DFT results

formula & system & functional & remark & adsorption energy before reaction (negative if bound) [eV] & reaction energy (from the separated reactants to the separated products) [eV] & reaction energy (from the separated reactants to the adsorbed products, before desorption) [eV] & desorption energy of the gaseous product [eV] \\
\hline
hydroxylated m-HfO2(-111) slab carrying 2.3 terminal OH and 2.3 bridging OH groups per square nanometre & reaction O-InMe2* + H2O → O-InMe(OH)* + CH4 (co-reactant's ligand exchange; following O-H* + InMe3 → O-InMe2* + CH4; the grafted In is bonded to one O and one OH of the surface), cell area 1.31 nm² & r²SCAN+rVV10 & not checked against measurements & -1.42 & -1.68 & -1.99 & 0.30 \\